Calculated properties

compound; system; functional; remark; result
InGaZnO4 in the amorphous state; "O atom (bonded to 2 In and 1 Zn; 2.13 Å from the defect) at interstitial H (charge +1; as a hydroxyl; nearest metals Zn at 2.2 Å, Ga at 2.4 Å, In at 2.7 Å, Ga at 2.8 Å and In at 2.9 Å)"; DFT-r2SCAN; "such values missed their lab check; a learned potential made the glass"; "¹⁷O quadrupole coupling constant (C_Q) 4.97 MHz; η (EFG) 0.57"
amorphous In-Ga-Zn oxide (In:Ga:Zn = 1:3:2); "O atom (bonded to 2 Ga and 2 Zn; 3.34 Å from the defect) at an O vacancy (charge +2; the missing O was bonded to 1 In, 1 Ga and 2 Zn; nearest metals In at 2.4 Å, Zn at 2.5 Å, Zn at 2.8 Å, Ga at 3.0 Å and Ga at 3.3 Å)"; HSE06 on r2SCAN geometries; "such values missed their lab check; a learned potential made the glass"; ¹⁷O quadrupole coupling constant (C_Q) -3.55 MHz
a-In-Zn-O (cation ratio In:Zn = 1:3); "O atom (bonded to 1 In and 3 Zn; 3.26 Å from the defect) at an O vacancy holding one H (charge +1; as H on metal; the missing O was bonded to 2 In and 2 Zn; nearest metals Zn at 1.8 Å, Zn at 2.3 Å, In at 2.5 Å, In at 2.6 Å and Zn at 2.8 Å)"; LAK on r2SCAN geometries; "such values missed their lab check; a learned potential made the glass"; ¹⁷O quadrupole coupling constant (C_Q) -2.26 MHz
amorphous In-Ga-Zn oxide (In:Ga:Zn = 3:1:1); "O atom (bonded to 3 In; 2.75 Å from the defect) at interstitial H (charge -1; as H on metal; nearest metals In at 1.8 Å, In at 2.2 Å, Ga at 2.6 Å, In at 2.8 Å and In at 3.4 Å)"; HSE06 on r2SCAN geometries; "such values missed their lab check; a learned potential made the glass; usually not the lowest form at this charge; includes a lasting rearrangement of the glass"; ¹⁷O quadrupole coupling constant (C_Q) -2.52 MHz
In-Ga-Zn oxide (amorphous, 1:2:1 metal atomic ratio); O atom (bonded to 3 In and 1 Zn at 1.98 to 2.27 Å), undefected host, quenched structure no. 1; HSE06 on r2SCAN geometries; "such values missed their lab check; a learned potential made the glass"; ¹⁷O quadrupole coupling constant (C_Q) -1.51 MHz
In-Ga-Zn oxide (amorphous, 1:1:2 metal atomic ratio); "O atom (bonded to 3 In and 1 Zn; 2.87 Å from the defect) at an O vacancy holding one H (charge -1; as H on metal; the missing O was bonded to 3 In and 1 Zn; nearest metals Zn at 1.9 Å, In at 2.2 Å, In at 2.6 Å, In at 3.1 Å and Zn at 3.7 Å)"; HSE06 on r2SCAN geometries; "such values missed their lab check; a learned potential made the glass; metals trap two of the electrons, and in HSE06 such forms are almost never as stable as charge +1; includes a lasting rearrangement of the glass"; ¹⁷O quadrupole coupling constant (C_Q) 1.22 MHz
In-Ga-Zn oxide (amorphous, 2:2:1 metal atomic ratio); "O atom (bonded to 2 In and 1 Ga; 2.68 Å from the defect) at interstitial H (charge -1; as H on metal; nearest metals Ga at 1.5 Å, Ga at 2.5 Å, In at 2.6 Å, In at 3.0 Å and In at 3.1 Å)"; HSE06 on r2SCAN geometries; "such values missed their lab check; a learned potential made the glass; usually not the lowest form at this charge; includes a lasting rearrangement of the glass"; ¹⁷O quadrupole coupling constant (C_Q) 5.20 MHz
In-Ga-Zn oxide (amorphous, 3:1:2 metal atomic ratio); "O atom (neighbours Ga at 1.83 Å (which has 4 O), Zn at 1.86 Å (4 O), In at 2.08 Å (5 O); 3.05 Å from the defect) at an O vacancy holding one H (charge +1; as H on metal; the missing O was bonded to 2 In, 1 Ga and 1 Zn; nearest metals In at 2.0 Å, In at 2.2 Å, Ga at 2.3 Å, Zn at 2.9 Å and Ga at 3.3 Å)"; LAK on r2SCAN geometries; "such values missed their lab check; a learned potential made the glass"; "¹⁷O quadrupole coupling constant (C_Q) 5.03 MHz; η (EFG) 0.26"
In-Ga-Zn oxide (amorphous, 1:3:6 metal atomic ratio); "O atom (bonded to 4 Zn; 2.87 Å from the defect) at interstitial H (charge +1; as a hydroxyl; nearest metals Zn at 2.4 Å, Zn at 2.5 Å, Zn at 2.6 Å, Zn at 2.8 Å and Zn at 2.9 Å)"; DFT-r2SCAN; "such values missed their lab check; a learned potential made the glass; includes a lasting rearrangement of the glass"; "¹⁷O quadrupole coupling constant (C_Q) 1.63 MHz; η (EFG) 0.73"
In-Ga-Zn oxide (amorphous, 2:1:2 metal atomic ratio); "O atom (bonded to 1 In and 3 Zn; 2.50 Å from the defect) at an O vacancy (charge +2; the missing O was bonded to 2 In and 1 Zn; nearest metals In at 2.1 Å, In at 2.4 Å, Zn at 2.7 Å, Ga at 3.1 Å and Zn at 3.4 Å)"; DFT-r2SCAN; "such values missed their lab check; a learned potential made the glass"; "¹⁷O quadrupole coupling constant (C_Q) 3.12 MHz; η (EFG) 0.38"
In-Ga-Zn oxide (amorphous, 10:1:1 metal atomic ratio); "O atom (bonded to 3 In and 1 Ga; 3.32 Å from the defect) at an O vacancy (charge +2; the missing O was bonded to 2 In and 1 Ga; nearest metals In at 2.0 Å, In at 2.2 Å, Ga at 2.3 Å, In at 3.6 Å and Zn at 3.8 Å)"; DFT-r2SCAN; "such values missed their lab check; a learned potential made the glass; includes a lasting rearrangement of the glass"; "¹⁷O quadrupole coupling constant (C_Q) 1.37 MHz; η (EFG) 0.76"
In-Ga-Zn oxide (amorphous, 5:1:3 metal atomic ratio); O atom (bonded to 1 Ga and 2 Zn at 1.84 to 1.95 Å), undefected host, quenched structure no. 3; DFT-r2SCAN; "such values missed their lab check; a learned potential made the glass"; "¹⁷O quadrupole coupling constant (C_Q) 4.31 MHz; η (EFG) 0.27"
a-Ga-Zn-O (cation ratio Ga:Zn = 5:1); "O atom (bonded to 2 Ga and 1 Zn; 2.84 Å from the defect) at an O vacancy (charge 0; the missing O was bonded to 3 Ga; nearest metals Ga at 1.6 Å, Ga at 1.6 Å, Ga at 2.3 Å, Ga at 3.3 Å and Ga at 3.7 Å)"; LAK on r2SCAN geometries; "such values missed their lab check; a learned potential made the glass"; ¹⁷O quadrupole coupling constant (C_Q) 5.33 MHz
In-Ga-Zn oxide (amorphous, 1:4:1 metal atomic ratio); O atom (bonded to 1 In and 2 Ga at 1.82 to 2.07 Å), undefected host, quenched structure no. 1; DFT-r2SCAN; "such values missed their lab check; a learned potential made the glass"; "¹⁷O quadrupole coupling constant (C_Q) 6.41 MHz; η (EFG) 0.41"
a-In-Ga-O (cation ratio In:Ga = 1:1); "O atom (bonded to 2 In and 1 Ga; 2.37 Å from the defect) at an O vacancy holding one H (charge +1; as H on metal; the missing O was bonded to 4 In; nearest metals In at 2.2 Å, In at 2.3 Å, In at 2.4 Å, In at 2.5 Å and In at 3.7 Å)"; LAK on r2SCAN geometries; "such values missed their lab check; a learned potential made the glass"; ¹⁷O quadrupole coupling constant (C_Q) 4.63 MHz
a-In-Zn-O (cation ratio In:Zn = 5:1); "O atom (of a hydroxyl; neighbours In at 2.14 Å (which has 5 O), In at 2.22 Å (6 O), In at 2.33 Å (5 O); H at 1.001 Å; 1.0 Å from the defect) at interstitial H (charge +1; as a hydroxyl; nearest metals In at 2.5 Å, In at 2.6 Å, In at 2.7 Å, In at 2.9 Å and In at 3.0 Å)"; DFT-r2SCAN; "such values missed their lab check; a learned potential made the glass"; "¹⁷O quadrupole coupling constant (C_Q) -4.22 MHz; η (EFG) 0.69"